Task: estimate the r2SCAN meta-GGA result for I bound to the Os vacancy in OsAl in Pm-3m (I next to 8 Al and 6 Os) (remark: rough, from a coarse k-mesh).
Answer: trace of the relaxation volume tensor 11.4 Å^3

Task: estimate the DD-r2SCAN result for Sc on Mg's site next to Ti on Mg's site in MgO in Fm-3m (in its lowest form at each charge) (remark: the pair may not be bound; not checked against measurements).
Answer: relaxation volume for q = +2, E<sub>F</sub> at the VBM 8.4 Å^3 and relaxation volume in charge state +2 with the Fermi level at the conduction band minimum 29.1 Å^3

Q: What does HSE06 hybrid DFT give for a cadmium substitutional on gallium complexed with a magnesium substitutional on gallium in wurtzite gallium mononitride in P6<sub>3</sub>mc (in its lowest form at each charge) (remark: not checked against measurements)?
A: The defect relaxation volume for q = 0 is 11.9 Å^3, the biaxial strain coefficient of the formation energy, (001) plane, tensile strain positive, charge state q = 0 is -263 meV/%, the dE_f/dε for uniaxial stress ∥ [100] (ε > 0 in tension, q = 0, min. over orientations) is -124 meV/% and the dE_f/dε for uniaxial stress ∥ [100] (ε > 0 in tension, q = 0, max. over orientations) is -72 meV/%.

Task: estimate the r2SCAN meta-GGA result for interstitial Ag in zinc-blende GaAs in F-43m (in its lowest form at each charge).
Answer: relaxation volume for q = +1, E<sub>F</sub> at the VBM 18.2 Å^3, relaxation volume in charge state +1 with the Fermi level at the conduction band minimum 36.0 Å^3, strain derivative of the defect formation energy, dE_f/dε, for biaxial tension in the (001) plane, q = +1, E<sub>F</sub> at the VBM -95 meV/% and formation energy change per unit tensile strain under [110] uniaxial stress, q = +1, E<sub>F</sub> at the valence band maximum -46 meV/%